Computed values

compound & space group & case & method & remark & surface energy σ [J m-2] & observed \\
\hline
Pb$_4$GeTe$_5$(1 0 0) surface & I4, #79 & 15.0 Å film & PET-MAD-S 1.6 (machine-learned potential) & - & 0.26 & - \\
PbSn2Se2Te & P3m1 & (11-20) surface, 6.5 Å film & PBEsol & - & 0.44 & - \\
U$_2$Pt$_2$In(1 0 0) surface & P4$_2$/mnm, #136 & 7.4 Å film & LDA & doubtful: it includes the strain energy of another functional's geometry & 1.83 & - \\
Co$_2$NiGa$_3$(1 1 0) surface & P4/mmm, #123 & 5.9 Å film & r²SCAN & - & 1.67 & - \\
ordered ZnSe$_{0.5}$Te$_{0.5}$(0 1 0) surface & Cm, #8 & 4.1 Å film & PBEsol & - & 0.29 & - \\
CaLa4N4 & I4/m & (001) surface, 5.3 Å film & SG4 & doubtful: it includes the strain energy of another functional's geometry & 0.43 & - \\
FePd$_2$Ni$_6$(1 0 0) surface & C2/m, #12 & 10.2 Å film & PET-OMat-S (machine-learned potential) & - & 2.38 & - \\
Ba$_2$SiO$_2$S$_2$(0 1 0) surface & P2$_1$/m, #11 & 12.1 Å film & HSE06 & - & 0.44 & - \\
RbBeCl$_3$(0 1 0) surface & Cmc2$_1$, #36 & 13.7 Å film & HSE06 & - & 0.10 & - \\
strontium metatantalate(10-11) surface & P-31m, #162 & 10.4 Å film & LDA & doubtful: it includes the strain energy of another functional's geometry & 0.87 & - \\
Y$_3$Au$_5$(10-10) surface & P-62m, #189 & 12.6 Å film & PET-OMat-S (machine-learned potential) & - & 1.06 & - \\
body-centered cubic vanadium(10-11) surface & - & 10.2 Å film & LDA & doubtful: it includes the strain energy of another functional's geometry & 2.74 & V (bcc, Im-3m): mean surface energy 2.5 J/m² \\
Pt$_5$Ag$_4$(1 1 0) surface & I4/mmm, #139 & 12.0 Å film & PBEsol & - & 1.58 & - \\
CoNiCu3 & R3m & (11-20) surface, 7.4 Å film & AM05 & doubtful: it includes the strain energy of another functional's geometry & 2.59 & - \\
Al$_2$BAs$_3$(0 1 0) surface & Imm2, #44 & 5.7 Å film & HSE12 & doubtful: it includes the strain energy of another functional's geometry & 1.15 & - \\
VGaO$_3$(10-10) surface & P6$_3$/mmc, #194 & 10.9 Å film & HSE06 & doubtful: it includes the strain energy of another functional's geometry & 1.24 & - \\
Sc$_5$Co$_4$Sn(1 1 0) surface & P4/mmm, #123 & 6.5 Å film & HSE06 & doubtful: it includes the strain energy of another functional's geometry & 1.45 & - \\
Hf3Co2Cu & P4/mmm & (110) surface, 8.9 Å film & r²SCAN & - & 1.77 & - \\
MgRhNiIn(1 1 0) surface & F-43m, #216 & 4.4 Å film & PBEsol & - & 1.35 & - \\
lanthanum cobalt oxyphosphide(1 0 0) surface & P4/nmm, #129 & 5.8 Å film & LDA & doubtful: it includes the strain energy of another functional's geometry & 1.33 & - \\
SrSnS2 & Pmn21 & (100) surface, 8.3 Å film & r²SCAN & doubtful: it includes the strain energy of another functional's geometry & 0.38 & - \\
Mn$_2$Pd$_3$(1 0 1) surface & I4/mmm, #139 & 9.0 Å film & r²SCAN & not the ground state & 1.72 & - \\
Ti$_2$Ta$_2$NbRu$_5$(1 1 0) surface & P4/mmm, #123 & 8.6 Å film & MACE-MPA-0 (machine-learned potential) & - & 2.18 & - \\
AlB2-type hafnium diboride(10-11) surface & - & 6.4 Å film & PET-OMat-S (machine-learned potential) & - & 2.70 & - \\
BeCdO2 & I-42d & (110) surface, 4.9 Å film & r²SCAN & - & 1.06 & - \\
Sr$_4$Sb$_2$N(1 0 0) surface & I4/mmm, #139 & 10.0 Å film & HISS & doubtful: it includes the strain energy of another functional's geometry & 0.65 & - \\
La$_2$NiGaSi$_2$(0 1 0) surface & Imm2, #44 & 8.4 Å film & HSE06 & doubtful: it includes the strain energy of another functional's geometry & 1.37 & - \\
ZrAl2Si & I4/mmm & (100) surface, 9.6 Å film & PBEsol & - & 1.73 & - \\
Sr$_2$Fe$_2$OSe$_2$F$_2$(1 0 0) surface & I4/mmm, #139 & 4.0 Å film & r²SCAN & - & 0.66 & - \\
Ba$_2$SeH$_2$(10-11) surface & P-3m1, #164 & 17.3 Å film & SCAN+rVV10 & doubtful: it includes the strain energy of another functional's geometry & 0.79 & - \\
VCu$_2$(0 0 1) surface & I4/mmm, #139 & 11.3 Å film & AM05 & doubtful: it includes the strain energy of another functional's geometry & 2.24 & - \\
TaRh$_2$Al(1 0 0) surface & I4/mmm, #139 & 6.1 Å film & SevenNet-l3i5 (machine-learned potential) & - & 1.92 & - \\